Computed values

With HSE06 on r²SCAN+rVV10 geometries, we obtain for Ge,Ti co-doped antipolar orthorhombic Pbca ZrO2 with 3.12% Ge and 3.12% Ti on the cation sites (stress-free, one quasi-random Zr30GeTiO64 cell) (remark: not checked against measurements) a highest filled level relative to the polar Pca21 phase's (aligned at the anions) of 0.01 eV and a lowest empty level relative to the polar Pca21 phase's (aligned at the anions) of -0.02 eV.
Calculations on the reaction Si-CH3 + CH3OH → Si-OCH3 + CH4 of one molecule with one Si-CH3 bond in OSG (SiCOH) with one methyl group per three Si atoms (modeled as Si30C10O55H30) (at one 1.83 Å bond picked as typical, with the attacked Si bonded to O at 1.61, O at 1.63, O at 1.65 and C at 1.83 Å, and the leaving C to 3 H and 1 Si at angles of 110°, 111° and 112° to the bond) with transition-state theory on r²SCAN+rVV10 (remark: not checked against measurements; the glass is a bond-switching model; no tunnelling or back reaction) yield a log10 of the prefactor in s⁻¹ (including the zero-point term, 25 °C) of 12.4, a log10 of the rate constant in s⁻¹ (once the molecule is beside the bond, 400 °C) of -4.2, a log10 of the rate per bond in s⁻¹ (in equilibrium with the gas at 1 bar, 400 °C) of -7.9, a log10 of the prefactor in s⁻¹ (including the zero-point term, 400 °C) of 11.3, a log10 of the rate constant in s⁻¹ (once the molecule is beside the bond, 900 °C) of 2.1 and a log10 of the rate per bond in s⁻¹ (in equilibrium with the gas at 1 bar, 900 °C) of -2.7.
With r²SCAN on HSE06 geometries, we obtain for a vacancy of O next to a vacancy of O in θ-Al2O3 in C2/m (charge +1, spin 1/2, on the O site with 3 Al at a mean 1.83 Å and the O site with 3 Al at a mean 1.79 Å, about C1 symmetry, nucleus: Al with 5 O at 1.84 to 1.98 Å, 3.32 Å from the atom with the most spin) (remark: this charge is never the stable one) a quadrupole coupling eQVzz/h of ²⁷Al of 8.06 MHz and a net spin on the atom (in its Voronoi cell) of 0.135 electrons.
Calculations on the aqueous species Fe(C2H8N2)(OH)(H2O)3⁺ (octahedral, quintet, ligand bound by 2 amine N; ligand, in any protonation state: ethylenediamine) with ωB97M-V/SMD//B3LYP-D4 with 12 explicit outer waters yield a total intrinsic atomic orbital charge on the outer waters of 0.01 e.
With PBEsol on HSE06 geometries, we obtain for a Mg_Hf center in HfO2 (hafnium dioxide) in Pca21 (charge -1, spin 1/2, about C1 symmetry, nucleus: Hf with 7 O at 2.02 to 2.24 Å, 2.24 Å from the atom with the most spin) (remark: this charge is never the stable one; the electron may be partly the host's own) a net spin on the atom (in its Voronoi cell) of -0.008 electrons.
Calculations on the breaking of the Zn-S bond in a cluster model of ZnS, Zn(OH)(H2O)2-SH, on reaction with HCl in the aqueous phase (3 further explicit waters, etchant at 1 mol/L, its parts already together, a path on which the metal first binds the new group) with ωB97M-V/C-PCM//B3LYP-D4 (remark: this method missed its lab check; includes the metal's uptake of water; the metal may hold too few waters) yield a Gibbs energy of the reactant complex relative to the separated reactants (25 °C) of -77.3 kJ/mol, a Gibbs energy of the first transition state relative to the separated reactants (Zn-Cl forms, 25 °C) of -66.0 kJ/mol, a Gibbs energy of the intermediate relative to the separated reactants (with the bond whole and a new group other than water on the metal, 25 °C) of -94.2 kJ/mol, a Gibbs energy of the second transition state relative to the separated reactants (Zn-S breaks, 25 °C) of -35.2 kJ/mol and a Gibbs energy of the product complex relative to the separated reactants (25 °C) of -43.4 kJ/mol.
Calculations on a Mg_B center in h-boron nitride (at the measured lattice, charge 0, spin 1/2, about C1 symmetry, nucleus: N with 2 B at 1.42 to 1.43 Å and 1 Mg at 1.99 Å, with the most spin) with DFT-HSE06 yield a principal ¹⁴N hyperfine value (smallest in size) of 17.3 MHz, a principal ¹⁴N hyperfine value (middle in size) of 19.5 MHz, a principal ¹⁴N hyperfine value (largest in size) of 113 MHz and a core-polarization part of the isotropic ¹⁴N hyperfine coupling of -31.4 MHz.
With PBEsol on r²SCAN geometries, we obtain for Pt diffusion by exchange with a vacancy in RuSi (ruthenium monosilicide) in Pm-3m (on Si's site, paired with a vacancy of Si) (remark: not checked against measurements; an upper bound; activation energies built on it missed their lab check) a migration barrier (in all three dimensions) of 2.65 eV and a top of the highest hop in which the guest moves (above the lowest guest-vacancy pair) of 1.56 eV.
Calculations on a C atom (bonded to 3 H and N; C-N 1.46 Å; one of 3 alike) of intact adsorbed Al(NMe2)3 on Ir(111) with a quarter monolayer of O adsorbed at fcc hollows in a (2×2) pattern (coverage 0.98 per nm²) with RPBE ΔSCF on r²SCAN+rVV10 geometries (remark: not checked against measurements) yield a core-level C 1s binding-energy shift (relative to C bonded to 3 H and N in gaseous Al(NMe2)3, after adding the adsorbate-free surface's work function) of -0.10 eV.
Calculations on one CO2 molecule in amorphous GeS2 with transition-state theory on rev-vdW-DF2 on r²SCAN+rVV10 geometries (remark: not checked against measurements; a learned potential made the glass; may hold only below about 10^5 Pa; uncertain by an order of magnitude or more; a real film may be far more permeable; in some cells the barrier is only a lower bound for its path) yield a log10 of the permeability in mol/(m s Pa) (dilute gas, 25 °C, median over 5 cells) of -22.6.
Calculations on Ge on Si's site next to a vacancy of O in α-quartz SiO2 in P3221 (net spin 0 μB at charge 0 and 1 μB at charge -1) with DD-r²SCAN (remark: the same atoms are lower as another defect; from an extrapolated curve; such barriers missed their lab check, and real ones can be far lower) yield a classical capture barrier from the configuration-coordinate curves (electron capture at charge 0) of 0.03 eV and a Marcus capture barrier (electron capture at charge 0) of 0.02 eV.
With r²SCAN on r²SCAN+rVV10 geometries, we obtain for an O atom (bonded to C, and to Zr of the surface; O-C 1.19 Å, O-surface Zr 2.37 Å) of intact adsorbed CoCp(CO)2 on clean monoclinic ZrO2(-111) slab (coverage 0.75 per nm²) a Bader charge of O (ground state) of -1.27 e.
Calculations on a surface Ge atom (bonded to 3 Ge, and to Al of the adsorbate; 0.2 Å below the adsorbate-free surface's top heavy atom) beside intact adsorbed AlEt3 on bare Ge(100), with buckled dimers (p(2×2)) (coverage 0.78 per nm²) with r²SCAN+rVV10 (remark: at best metastable, as a reacted form is lower) yield a shortest bond length Ge-Ge of 2.48 Å, a longest bond length Ge-Ge of 2.50 Å and a bond length Ge-Al (to the adsorbate) of 2.62 Å.
Calculations on the Sc_Si-Si_C complex in 4H-silicon carbide (4H polytype, charge +3, on the Si site with 4 C at 1.88 to 1.89 Å and the C site with 4 Si at 1.89 Å, atom: C with 5 Si at 1.91 to 2.00 Å, 1.9 Å from the defect) with DFT-r2SCAN yield a Bader charge of C (ground state) of -2.83 e and a change in the Bader charge of C (from the perfect crystal) of -0.10 e.
Calculations on the reaction Mo((CH3)3CN)2Cl2* → Mo((CH3)3CN)2Cl* + Cl* on Mo(110) precovered with 14.3 Al per nm² (1.75 nm² cell) with optB88-vdW//rev-vdW-DF2 (remark: the same calculation in rev-vdW-DF2 missed its lab check on clean surfaces' barriers; the clean surface's value is doubtful) yield an energy of the transition state less that on the clean surface, both relative to the gas of 2.69 eV.
With DD-r²SCAN + one-dimensional multiphonon theory with HSE06 coupling, we obtain for a Sb_N center in AlN (aluminum nitride) (net spin 0 μB at charge +4 and 1 μB at charge +3, in a metastable form at charge +3) (remark: one charge is never the lowest (negative U); the spin is unsure; a lower electronic state was found; an unsure charge correction; the repulsion is overstated; depends on where the coupling is taken; such values missed their lab check badly, and real capture can be far faster) a direct multiphonon capture cross-section at 300 K (hole capture at charge +3) of 7.4e-22 cm².
Calculations on an In atom (bonded to 6 O; to 5 O without the defect; 2.85 Å from the defect) at interstitial H (charge +1; as a hydroxyl; nearest metals In at 2.6 Å, In at 2.6 Å, In at 2.9 Å, In at 3.4 Å and In at 3.5 Å) in amorphous InZnO_x (In/Zn = 2/1) with HSE06 on r²SCAN geometries (remark: such values missed their lab check, which had only other elements; a learned potential made the glass) yield a quadrupole coupling C_Q of ¹¹⁵In of -279 MHz.
With ωB97M-V/SMD//B3LYP-D4, we obtain for Ge–Ge oxidation by H2O2(aq) in the Ge(GeH3)2(OH)-GeH3 cluster model of Ge (3 further explicit waters, etchant at 1 mol/L, one-step oxidation) (remark: this method missed its lab check) a Gibbs energy of the transition state relative to the separated reactants (2 Ge-O bonds form, Ge-Ge breaks and O-O breaks, 25 °C) of 151.2 kJ/mol.
Calculations on an ordered monolayer of the alcohol C8H18O (R-OH → RO* + H*, R = octyl, H* on a surface anion) on bare tetragonal SrTiO3(001), TiO2-ended with optB88-vdW on rev-vdW-DF2 geometries (remark: this kind of calculation missed its lab check) yield a packing density with the lowest energy per molecule (out of 3.3 and 4.95) of 3.30 molecules/nm².
Calculations on Cd-doped InAlP2 (P-4m2, 1.4×10²¹ cm⁻³, 12.5% of Al sites substituted) (ordered alloy, periodic array of neutral dopants, at the undoped r2SCAN lattice, no spin-orbit coupling) with TASK on r²SCAN geometries (remark: the same calculation in HSE06 missed its lab check; the band edge that is followed isn't the host's outermost in this method) yield a calculated change in the band gap on doping (between the host-like band edges) of -0.024 eV.
Calculations on an O atom (bonded to 3 In and 1 Ga; 3.10 Å from the defect) at an O vacancy holding two H (charge +2; as one H on metal and a hydroxyl; the missing O was bonded to 3 In and 1 Zn; nearest metals In at 2.1 Å, In at 2.3 Å, Zn at 2.3 Å, In at 2.6 Å and Ga at 3.3 Å) in amorphous oxide with a metal composition of In:Ga:Zn = 4:1:1 with DFT-r2SCAN (remark: such values missed their lab check; a learned potential made the glass) yield a quadrupole coupling C_Q of ¹⁷O of 2.96 MHz and a field-gradient asymmetry η of 0.27.
Calculations on B_Ta defect at a depth of 3.3 Å in N-terminated ε-TaN(10-11) (B relaxes off the site) with rev-vdW-DF2 yield a distance from B to the nearest Ta of 2.32 Å.
Calculations on the band of the Si-H stretch of SiH bonded to Ge and two Si (one mode per cell) beside the reacting site before the step SiHCl3(g) → SiHCl2* + Cl* (at two bonded surface atoms (bare Ge and bare Ge)) on otherwise H-passivated (110) surface of Si (1.3 nm² cell) with r²SCAN+rVV10 yield a mean length of the stretching bonds of 1.497 Å and a Cartesian force constant between the bond's two atoms (along the bond) of 15.6 eV/Å².
With DD-r²SCAN, we obtain for a vacancy of Cd next to a vacancy of Cd in zinc-blende CdTe in F-43m (in its lowest form at each charge) (remark: the pair may not be bound; not checked against measurements) a lowest principal value of the elastic dipole (positive if it expands the crystal) (charge -3, Fermi level at the valence band top) of -14.4 eV, a middle principal value of the elastic dipole (positive if it expands the crystal) (charge -3, Fermi level at the valence band top) of -12.4 eV and a highest principal value of the elastic dipole (positive if it expands the crystal) (charge -3, Fermi level at the valence band top) of -11.6 eV.